Calculated properties

Compound & Space group & System & Theory & Remark & Isotropic ⁶⁷Zn hyperfine coupling a [MHz] & Axial ⁶⁷Zn hyperfine coupling b (A∥ = a + 2b) [MHz] \\
\hline
wurtzite ZnO & P63mc & Mg on Zn's site next to a vacancy of Zn, charge 0, spin 1, about C1 symmetry, nucleus: Zn with 4 O at 1.93 to 2.01 Å, 2.01 Å from the atom with the most spin & PBEsol on HSE06 geometries & the isotropic part lacks core polarization & -7.24 & 1.13 \\
InGaZnO4 & P2/m & Ga on Zn's site next to Zn on Ga's site, Ga and Zn ordered in rows, charge +1, spin 1/2, about C1 symmetry, nucleus: Zn with 4 O at 1.95 to 2.04 Å, 2.04 Å from the atom with the most spin & PBEsol on HSE06 geometries & the isotropic part lacks core polarization & -10.1 & -1.62 \\
silicon & - & Zn$_{Si}$-Fe$_{i}$, charge 0, spin 2, about Cs symmetry, nucleus: Zn with 4 Si at 2.29 to 2.48 Å and 1 Fe at 2.41 Å, part of the defect, 2.41 Å from the atom with the most spin & DD-PBE0 on HSE06 geometries & the isotropic part lacks core polarization & -2.48 & -0.98 \\
bixbyite indium oxide & - & Zn$_{In}$-H$_{i}$, charge +1, spin 1/2, on the In site with 6 O at a mean 2.19 Å, about C1 symmetry, nucleus: Zn with 4 O at 1.97 to 2.12 Å, part of the defect, 2.61 Å from the atom with the most spin & r2SCAN on HSE06 geometries & the isotropic part lacks core polarization & -21.7 & 2.43 \\